With r2SCAN, we obtain for oxygen on the antimony sublattice at the Ga-core 90° Shockley partial dislocation in GaSb (gallium(III) antimonide) [F4̄3m] (Burgers vector 1/6⟨112⟩, line along ⟨110⟩, glide plane (111), core structure: glide set, with the double-period reconstruction, one defect per 17.3 Å of line) a distance between O and its closest neighboring atom at the core, charge +1 of 1.95 Å, a Löwdin atomic charge of O at the dislocation core (defect charge state +1) of -0.68 e, a distance of the lowest-energy site from the dislocation core centre, charge state +1 of 2.8 Å and a Voronoi excess volume, before segregation, of its most favourable core site at charge +1 of -0.4 %.
With PBEsol, we obtain for oxygen interstitial at a 71° mixed dislocation with Burgers vector b = 1/2⟨111⟩ in Nb (columbium) [Im3̄m] (Burgers vector 1/2⟨111⟩, line along ⟨111⟩, glide plane (110), one defect per 8.5 Å of line) a shortest bond length of O at the dislocation core of 2.11 Å, a Löwdin Q(O), core site of -0.54 e, a distance from the dislocation core center to the most stable site of 2.7 Å and a ΔV/V (Voronoi) of its most favorable site in the clean core of 3.0 %.